Simulation summary

Formula; Space group; Case; Method; Remark; Result
monoclinic CoY2Ge2(001) surface; C2/m, no. 12; -; PET-MAD (on structures that it relaxed, not DFT); -; "MLIP activation barrier E_a for NH3 dissociation from the gas phase at MLIP-optimized geometries 0.00 eV; activation energy for NH3* dissociation (ML potential energies and geometries) 0.86 eV"
orthorhombic Ga2NiLa(131) surface; Cmcm, no. 63; -; PET-MAD (on structures that it relaxed, not DFT); -; "MLIP activation barrier E_a for NH3 dissociation from the gas phase at MLIP-optimized geometries 0.08 eV; activation energy for NH3* dissociation (ML potential energies and geometries) 1.00 eV"
tetragonal SnLaLiSb(111) surface; P4/nmm, no. 129; -; PET-MAD (on structures that it relaxed, not DFT); -; "MLIP activation barrier E_a for NH3 dissociation from the gas phase at MLIP-optimized geometries 0.10 eV; activation energy for NH3* dissociation (ML potential energies and geometries) 1.17 eV"
orthorhombic Zn3Th2Sb3N2(001) surface; Imm2, no. 44; -; PET-MAD (on structures that it relaxed, not DFT); -; "MLIP activation barrier E_a for NH3 dissociation from the gas phase at MLIP-optimized geometries 1.14 eV; activation energy for NH3* dissociation (ML potential energies and geometries) 2.05 eV"
tetragonal ZrYGe(001) surface; I4/mmm, no. 139; -; PET-MAD, on structures that it relaxed and DFT didn't; on (001), nearest to Ge and Y; "MLIP activation barrier E_a for NH3 dissociation from the gas phase at MLIP-optimized geometries 0.06 eV; activation energy for NH3* dissociation (ML potential energies and geometries) 0.95 eV; transition-state energy for NH3 dissociation (MLIP energies and geometries) 0.06 eV"
NaLi2Au2; P4/mbm; (110) surface; PET-MAD (on structures that it relaxed, not DFT); -; "MLIP activation barrier E_a for NH3 dissociation from the gas phase at MLIP-optimized geometries 0.68 eV; activation energy for NH3* dissociation (ML potential energies and geometries) 1.22 eV"
cubic ZnNiSb(110) surface; F-43m, no. 216; -; PET-MAD (on structures that it relaxed, not DFT); -; "MLIP activation barrier E_a for NH3 dissociation from the gas phase at MLIP-optimized geometries 0.34 eV; activation energy for NH3* dissociation (ML potential energies and geometries) 1.17 eV"
orthorhombic Al2Ba3Ge2(001) surface; Immm, no. 71; -; PET-MAD (on structures that it relaxed, not DFT); -; "MLIP activation barrier E_a for NH3 dissociation from the gas phase at MLIP-optimized geometries 0.32 eV; activation energy for NH3* dissociation (ML potential energies and geometries) 0.85 eV"
tetragonal SnThLiSb(102) surface; P4/nmm, no. 129; -; PET-MAD (on structures that it relaxed, not DFT); -; "MLIP activation barrier E_a for NH3 dissociation from the gas phase at MLIP-optimized geometries 0.00 eV; activation energy for NH3* dissociation (ML potential energies and geometries) 0.53 eV"